Al2TeS (space group C2/m) by rVV10 => mh* (harmonic average over directions) 0.403 m₀, arithmetic mean of the Voigt and Reuss shear moduli 10.31 GPa, aggregate Young's modulus Y (VRH) 27.56 GPa, highest Gamma-point phonon wavenumber of the calculated cell 439.7 1/cm, alloy formation enthalpy from the P-3m1 parent compounds AlTe and AlS 37.05 meV atom⁻¹, Poisson's ratio (Hill) 0.337
NaCdTeI (space group R3m) by PBEsol (remark: doubtful) => mh* (harmonic average over directions) 0.406 m₀